| crystal | space group | case | functional | remark | result | measured |
|---|---|---|---|---|---|---|
| AlGa3In3Sb7 | Cm | - | HSE06 | - | calculated widest band gap in the vicinity of the Fermi level 0.266 eV; calculated energy gap between occupied and unoccupied states 0.266 eV | - |
| Mg2C3 | P21/c | - | optB88-vdW | - | calculated widest band gap in the vicinity of the Fermi level 1.697 eV; calculated energy gap between occupied and unoccupied states 1.697 eV | - |
| BiNa2SbO4 | C2 | substitutional F on the O site (F_O) (3-fold site), substitution level 1/16 | HSE06 | - | calculated widest band gap in the vicinity of the Fermi level 1.758 eV; calculated energy gap between occupied and unoccupied states 0.000 eV | - |
| SnPb2Mg2S5 | R3m | neutral S vacancy (V_S) (site 5 of 5), 30-atom simulation cell | HISS | - | calculated widest band gap in the vicinity of the Fermi level 0.887 eV; calculated energy gap between occupied and unoccupied states 0.887 eV | - |
| CdZn3S2Te2 | P-4m2 | Se substituting for Te, 1 in 8 | HISS | - | calculated widest band gap in the vicinity of the Fermi level 2.159 eV; calculated energy gap between occupied and unoccupied states 2.159 eV | - |
| Fr2AgGaF6 | Fm-3m | - | r²SCAN+D3(BJ)-ATM | - | calculated widest band gap in the vicinity of the Fermi level 3.343 eV; calculated energy gap between occupied and unoccupied states 3.343 eV | - |
| ZnMgS2 | P3m1 | - | optPBE-vdW | - | calculated widest band gap in the vicinity of the Fermi level 2.376 eV; calculated energy gap between occupied and unoccupied states 2.376 eV | - |
| In2Al3P5 | Cm | - | mBJ | - | calculated widest band gap in the vicinity of the Fermi level 1.884 eV; calculated energy gap between occupied and unoccupied states 1.884 eV | - |
| Zn10STe9 | P1 | - | HSE06 | - | calculated widest band gap in the vicinity of the Fermi level 1.711 eV; calculated energy gap between occupied and unoccupied states 1.711 eV | - |
| Sc4C3 | I-43d | substitutional In on the Sc site (In_Sc), substitution level 1/16 | r2SCAN | - | calculated widest band gap in the vicinity of the Fermi level 0.633 eV; calculated energy gap between occupied and unoccupied states 0.633 eV | - |
| In7P3As4 | Imm2 | neutral In vacancy (site 4 of 4), 28-atom cell | HSE06 | - | calculated widest band gap in the vicinity of the Fermi level 0.394 eV; calculated energy gap between occupied and unoccupied states 0.000 eV | - |
| GaInZnSe3Te | P1 | - | r2SCAN | - | calculated widest band gap in the vicinity of the Fermi level 1.533 eV; calculated energy gap between occupied and unoccupied states 1.533 eV | - |
| β-cristobalite SiO2 | I-42d | Pd substituting for Si, 1 in 16 | MN15-L | doubtful | calculated widest band gap in the vicinity of the Fermi level 1.204 eV | undoped SiO2 (hexagonal, P3121): band gap 8.9 eV (direct) |
| HfGeO4 | P-421m | - | HSE06 | - | calculated widest band gap in the vicinity of the Fermi level 4.421 eV; calculated energy gap between occupied and unoccupied states 4.421 eV | - |
| LiF2H | R-3m | - | LDA | - | calculated widest band gap in the vicinity of the Fermi level 8.060 eV; calculated energy gap between occupied and unoccupied states 8.060 eV | - |
| Al2SrTe4 | Cccm | substitutional Se on the Te site (Se_Te) (site 2 of 2), substitution level 1/24 | DD-r²SCANH | - | calculated widest band gap in the vicinity of the Fermi level 2.779 eV; calculated energy gap between occupied and unoccupied states 2.779 eV | - |
| MnBiSe2I | C2/m | Si substituting for Bi, 16.7% Si | r²SCAN0 | not the ground state; doubtful | calculated widest band gap in the vicinity of the Fermi level 2.537 eV; calculated energy gap between occupied and unoccupied states 2.537 eV | - |
| Cd3Pb3S5Se | P1 | neutral S-on-Pb antisite defect (S_Pb) (site 2 of 3), 24-atom simulation cell | HSE06 | - | calculated widest band gap in the vicinity of the Fermi level 1.870 eV; calculated energy gap between occupied and unoccupied states 1.870 eV | - |
| AlAuTi | F-43m | substitutional Sc on the Ti site (Sc_Ti), substitution level 1/8 | mBJ | - | calculated widest band gap in the vicinity of the Fermi level 0.673 eV; calculated energy gap between occupied and unoccupied states 0.000 eV | - |
| Zn2Cd2S3Se | R3m | neutral S vacancy (V_S) (next to 4 Cd), 32-atom simulation cell | HISS | - | calculated widest band gap in the vicinity of the Fermi level 2.293 eV; calculated energy gap between occupied and unoccupied states 2.293 eV | - |
| Sb2Se2Te | R3m | substitutional Si on the Te site (Si_Te), doped with 14.3% silicon | r²SCAN+D3(BJ) | - | calculated widest band gap in the vicinity of the Fermi level 0.229 eV; calculated energy gap between occupied and unoccupied states 0.088 eV | - |
| Si2SSe3 | Cm | - | HSE06+D3(BJ) | - | calculated widest band gap in the vicinity of the Fermi level 2.739 eV; calculated energy gap between occupied and unoccupied states 2.739 eV | - |
| Mg3BN3 | P4/mmm | - | HISS | - | calculated widest band gap in the vicinity of the Fermi level 1.827 eV; calculated energy gap between occupied and unoccupied states 1.827 eV | - |
| Pb3S2Se | C2/c | I substituting for Se, 1 in 6 | EV93 | - | calculated widest band gap in the vicinity of the Fermi level 0.933 eV; calculated energy gap between occupied and unoccupied states 0.000 eV | - |